H2Cu3O2F4 (space group P2_1/c), Va(Cu)^{×} (site 2 of 2), 44-atom host supercell / revM11 (remark: not the ground state) / M_tot per cell 11 μB / largest atomic spin magnetic moment 1.117 μB